| crystal | space group | system | theory | remark | total magnetic moment per atom [μ_B/atom] |
|---|---|---|---|---|---|
| tetragonal Sc2HfVO | P4/mmm, no. 123 | - | r2SCAN+SOC | not the ground state | 0.37 |
| trigonal NbMoSeTe3 | P3m1, no. 156 | ε_biax = +1.5% in the (0001) plane | N12-SX | - | 0.09 |
| cubic Sr2ZrMnO6 | Fm-3m, no. 225 | - | DFT (r2SCAN) | not the ground state | 0.30 |
| rhombohedral AuCrS2 | R-3m, no. 166 | - | PBEsol+U | - | 0.00 |